Calculated properties

PBE+U gives FeNiMg2O4 [Cc] a mass density of 4.79 g/cm^3. DFT-r2SCAN gives Sc2CsSe6 [Immm] a mass density of 4.53 g/cm^3, an energy above the lowest-energy combination of other phases of 126 meV per atom, a cohesive energy of 3.93 eV/atom and a DOS at the Fermi level of 0.37 per eV per atom. r2SCAN+U gives ScNiSr2O6 [Fm-3m] a mass density of 5.23 g/cm^3, an energy above the lowest-energy combination of other phases of 71 meV per atom and a DOS at the Fermi level of 0.31 per eV per atom. DFT-r2SCAN predicts that AuRuMgSc [F-43m] has a mass density of 9.15 g/cm^3, a cohesive energy of 4.37 eV/atom and a DOS at the Fermi level of 0.23 per eV per atom. r2SCAN+D4 predicts that LaSb3Se6 [Pmc2_1] has a mass density of 5.77 g/cm^3 and an energy above the lowest-energy combination of other phases of 34 meV per atom. r2SCAN+rVV10 gives V3RbSb5 [P6/mmm] a mass density of 5.93 g/cm^3, an energy above the lowest-energy combination of other phases of 6 meV per atom, a cohesive energy of 3.61 eV/atom and a DOS at the Fermi level of 0.33 per eV per atom. DFT-r2SCAN predicts that Ir4NiGd [P-6m2] has a mass density of 16.47 g/cm^3, a cohesive energy of 6.58 eV/atom and a DOS at the Fermi level of 0.76 per eV per atom. DFT-PBE gives NiHoSi [Pnma] a mass density of 8.25 g/cm^3, an energy above the lowest-energy combination of other phases of -41 meV per atom and a DOS at the Fermi level of 0.60 per eV per atom.